DFT results

* NiCo$_3$Si$_8$ [Pm-3m]: PBE V/N 13.0 Å³/atom